Computed values

Li2HfF6 (lithium hexafluorohafnate) (space group P-31m, trigonal), H_i[0] center, 27-atom cell by HSE (remark: doubtful: the cell's symmetry or starting geometry may have kept it from a lower structure) -> calculated widest gap near the Fermi level 7.203 eV, calculated gap between filled and empty levels 1.995 eV, largest spin moment on one atom 0.116 μB
CdPb3Se6Sn2 (space group P1, triclinic) by rev-vdW-DF2 -> calculated widest gap near the Fermi level 0.414 eV, calculated gap between filled and empty levels 0.414 eV
At6Fr2Th (space group Fm-3m, cubic) by GGA-PBEsol -> calculated widest gap near the Fermi level 2.550 eV, calculated gap between filled and empty levels 2.550 eV
Ba2O3Zn (space group C2/c, monoclinic), Mn_Zn center, 1 in 4 by DD-r2SCANH -> calculated widest gap near the Fermi level 4.379 eV, calculated gap between filled and empty levels 4.379 eV, net spin moment of the cell 5 μB